BLYP predicts that the (0 0 1) facet of C49-TiSi2 (8.9 Å thick) (remark: doubtful: it includes the strain energy of another functional's geometry) has an E_surf of 1.02 J m-2. vdW-DF-C09 gives the (100) surface of Ta4NbC5 in C2/m (9.1 Å film) (remark: doubtful: it includes the strain energy of another functional's geometry) an E_surf of 3.97 J m-2. GGA-PBE gives the (0 1 0) facet of ZrP2 in Pnma (7.0 Å thick) (remark: doubtful: it includes the strain energy of another functional's geometry) an E_surf of 1.37 J m-2. GGA-PBE predicts that the (11-20) facet of InGaNAs in P3m1 (5.6 Å thick) (remark: doubtful: it includes the strain energy of another functional's geometry) has an E_surf of 0.62 J m-2. SevenNet-0 (machine-learned potential) predicts that the (0001) facet of rhombohedral LaOF (6.7 Å thick) has an E_surf of 0.79 J m-2. PET-OMat-S (machine-learned potential) predicts that the (010) surface of TaVO4 in Cmmm (13.5 Å film) has an E_surf of 0.52 J m-2. Measurements on GaP (F-43m) find a surface energy of 1.5 J/m² (single crystal, (110) face, indentation bend fracture). RPBE+D3 gives the (11-20) facet of wurtzite GaP (3.8 Å thick) (remark: doubtful: it includes the strain energy of another functional's geometry) an E_surf of 0.74 J m-2. GGA-PBEsol gives the (0 0 1) facet of cassiterite (SnO2) (8.0 Å thick) an E_surf of 2.07 J m-2. GGA-PBE predicts that the (0 0 1) facet of Ta2VC3 in Immm (18.6 Å thick) has an E_surf of 3.46 J m-2. GGA-PBE predicts that the (0 0 1) facet of rock-salt AlN (8.1 Å thick) has an E_surf of 1.33 J m-2. As measured, TiO2 (rutile, P42/mnm) has a mean surface energy of 2.2 J/m² (surface enthalpy). MACE-MPA-0 (machine-learned potential) predicts that the (1 0 0) facet of rutile (TiO2) (9.3 Å thick) has an E_surf of 0.56 J m-2. GGA-PBE predicts that the (1 0 0) facet of Ti3CN2 in P2_1/m (10.5 Å thick) has an E_surf of 2.90 J m-2. PBEsol+D3(BJ) predicts that the (1 0 0) facet of cristobalite-type GeO2 in P4_12_12 (10.0 Å thick) (remark: doubtful: it includes the strain energy of another functional's geometry) has an E_surf of 0.56 J m-2. vdW-DF-cx predicts that the (1 1 0) facet of ordered Ge0.5Si0.5O2 in C222_1 (15.0 Å thick) (remark: doubtful: it includes the strain energy of another functional's geometry) has an E_surf of 1.11 J m-2. GGA-PBE predicts that the (11-20) facet of CaCuAlSb2 in P3m1 (4.4 Å thick) (remark: doubtful: it includes the strain energy of another functional's geometry) has an E_surf of 0.42 J m-2. optB86b-vdW predicts that the (0 1 0) facet of alpha-SnS (6.0 Å thick) (remark: doubtful: it includes the strain energy of another functional's geometry) has an E_surf of 0.60 J m-2. GGA-PBE gives the (11-20) facet of ordered Hf0.5Zr0.5N in P-6m2 (4.8 Å thick) an E_surf of 2.44 J m-2. GGA-PBE gives the (0 0 1) facet of scheelite-type BaWO4 (9.7 Å thick) an E_surf of 0.34 J m-2. GGA-PBE gives the (11-20) facet of InAl2N3 in P3m1 (4.9 Å thick) an E_surf of 1.66 J m-2. optB88-vdW gives the (11-20) facet of SrLa in P-6m2 (7.7 Å thick) (remark: doubtful: it includes the strain energy of another functional's geometry) an E_surf of 0.85 J m-2. MACE-MPA-0 (machine-learned potential) predicts that the (0 1 0) facet of orthorhombic CoTe2 (9.4 Å thick) has an E_surf of 0.34 J m-2. vdW-DF2 gives the (0 1 0) facet of SrSO3 in P2_1/m (10.5 Å thick) an E_surf of 0.76 J m-2. CHGNet 0.3.0 (machine-learned potential) gives the (110) surface of Heusler MnRh2Ge in Fm-3m (6.4 Å film) an E_surf of 0.82 J m-2. PW91 predicts that the (110) surface of TiSiGe in F222 (8.4 Å film) (remark: doubtful: it includes the strain energy of another functional's geometry) has an E_surf of 1.81 J m-2.